Computed values

Task: estimate the DFT (r2SCAN) result for orthorhombic NbPSc [Pnma].
Answer: real part of the dielectric constant at a wavelength of 633 nm 5.4 and dielectric loss factor ε″ at 633 nm wavelength 24

Q: What does r2SCAN+U give for SrFeF5 [C2/c]?
A: The calculated smallest direct gap is 3.64 eV.

Q: What does r2SCAN+rVV10 give for monoclinic C8H18Cd2Cl4N2O6 [P21/c]?
A: The first-order pressure coefficient of the electronic gap is 32.3 meV/GPa, the calculated ∂E_g/∂(ln V) is -0.71 eV, the calculated hydrostatic deformation potential of the lowest direct gap (dE/d ln V) is -0.71 eV and the bulk modulus is 21.9 GPa.

Task: estimate the r2SCAN+rVV10 result for monoclinic As2La4SeSi [P2/m].
Answer: elastic stiffness constant C46 18.1 GPa